mBEEF predicts that RbPrO<sub>2</sub> [R-3m] has a density of states N(E) averaged over approximately E<sub>F</sub> ± 0.2 eV of 0.912 states/eV per atom, an avg. Fermi velocity v<sub>F</sub> of 0.825 10⁵ m/s, a spin polarisation in the vicinity of the Fermi level of 100 % and a highest spin magnetic moment among all atomic sites of 1.928 Bohr magnetons.

r²SCAN predicts that BaSrNiSbO<sub>6</sub> [F-43m] (under biaxial strain of +2% in the (001) plane) has a density of 6.509 g/cm^3, a nearest-neighbor distance averaged over all atoms of 2.145 angstrom, a shortest Sr nearest-neighbour distance of 2.813 angstrom, a longest Sr bond length in the first coordination shell of 2.860 angstrom and an out-of-plane strain normal to (001) of -1.376 %.

PET-OMat-S (machine-learned potential) predicts that MoRu<sub>4</sub>Co<sub>3</sub> [Cmm2] (at p = 3 GPa) has a cell volume per atom of 12.7 Å3/atom.

Experimentally, unstrained Fe3Ga (Fm-3m) has an ordered moment of 1.5 μB (for Fe, 298 K, site A). GGA-PBEsol predicts that D019 Fe<sub>3</sub>Ga (-1% axial strain in the [0001] direction) has a density of states N(E) averaged over approximately E<sub>F</sub> ± 0.2 eV of 0.774 states/eV per atom, a spin polarisation in the vicinity of the Fermi level of 15.15 %, a highest spin magnetic moment among all atomic sites of 2.110 Bohr magnetons, a magneto-crystalline anisotropy energy per atom (positive values indicate an easy axis) of -0.163 meV/atom, a magneto-crystalline anisotropy energy (MAE) per volume (positive values favour an easy axis) of -2.278 MJ/m³ and an orbital magnetic moment of the most magnetic element of 0.049 Bohr magnetons.

GGA-PBEsol predicts that LaMnSiN [P4/nmm] (-2.4% axial strain in the [001] direction) has a unit-cell parameter a of 3.800 angstrom, a unit-cell edge length c of 8.354 angstrom, a density of 6.495 g/cm^3, a nearest-neighbor distance averaged over all atoms of 2.066 angstrom, a shortest Si nearest-neighbour distance of 1.770 angstrom and a longest Si bond length in the first coordination shell of 1.770 angstrom.

AM05 predicts that MgZn<sub>5</sub>S<sub>6</sub> [C222] (-2% axial strain in the [001] direction) has a m<sub>h</sub>* (harmonic average over directions) of 0.451 m_0.

HSE predicts that Cd<sub>3</sub>HgS<sub>3</sub>Se [Amm2] has a cell volume per atom of 26.5 Å3/atom.

rMS-RPBEl gives AsSeF [P2<sub>1</sub>] (remark: doubtful: it includes the strain energy of another functional's geometry) a formation energy per atom of -0.79 eV/atom.

HSE predicts that Y3ScO6 [R3] (-0.8% uniaxial strain along [0001]) (remark: doubtful) has a m<sub>h</sub>* (harmonic average over directions) of 2.481 m_0.

r²SCAN predicts that Mn<sub>3</sub>Co<sub>4</sub>Ge [P4/mmm] has a unit-cell parameter a of 5.673 angstrom, a unit-cell edge length c of 2.882 angstrom, a density of 8.472 g/cm^3 and a nearest-neighbor distance averaged over all atoms of 2.461 angstrom.

r²SCAN predicts that CdBr<sub>3</sub> [C2] (remark: doubtful: it relaxed to a cell whose proportions differ from the given one's by over 8%) has a formation energy per atom of -0.87 eV/atom.

Stillinger-Weber (force field) gives Cd3Hg4SSe6 [Cm] a Hill shear modulus of 24.49 GPa, an aggregate Young's modulus Y (VRH) of 63.83 GPa, a Poisson's ratio from the Hill-averaged bulk and shear moduli of 0.303, a longitudinal wave velocity of the polycrystalline aggregate of 3.495 km s⁻¹, a transverse acoustic velocity v<sub>T</sub> in polycrystalline form of 1.858 km s⁻¹ and a θ<sub>D</sub> from elastic constants of 204.8 K.

v2-sregTM gives La<sub>2</sub>NiCu [Amm2] (+4.5% [100]/[001] shear strain) a density of states N(E) averaged over approximately E<sub>F</sub> ± 0.2 eV of 0.975 states/eV per atom and an avg. Fermi velocity v<sub>F</sub> of 2.955 10⁵ m/s.

r²SCAN gives BaPdO3 [P63/mmc] a calculated lowest direct band-gap energy E<sub>dir</sub> of 2.063 eV.

HSE12 gives LiNbIrAl [F-43m] an average electron effective mass of 0.29 m_0.

GGA-PBEsol predicts that γ-Ge<sub>3</sub>N<sub>4</sub> (under biaxial strain of -0.8% in the (110) plane) has an average electron effective mass of 0.37 m_0.

CHGNet 0.3.0 (machine-learned potential) predicts that KMnVF<sub>6</sub> [P312] has a bulk modulus B of 20 GPa.

GGA-PBEsol gives Pb4SnSe3Te2 [I4mm] a formation energy per atom of -0.43 eV/atom.

TPSS predicts that VO<sub>2</sub> [Fm-3m] has a net spin moment of 0.33 Bohr magnetons per atom.

GGA-PBEsol predicts that K<sub>4</sub>Ag<sub>3</sub>AuZr<sub>2</sub>S<sub>8</sub> [C2] (+1.6% axial strain in the [001] direction) has a cell volume per atom of 25.4 Å3/atom.

DD-PBE0 predicts that LaAlSe<sub>3</sub> [R-3c] has a calculated lowest direct band-gap energy E<sub>dir</sub> of 1.113 eV.

WC gives Ga2Al2NP3 [Cm] an average electron effective mass of 0.33 m_0.

r²SCAN predicts that Ba<sub>2</sub>ZrTaO<sub>6</sub> [Fm-3m] has a bulk modulus B of 177 GPa.

LDA gives ZnSc<sub>2</sub>O [R-3m] a cell volume per atom of 14.3 Å3/atom.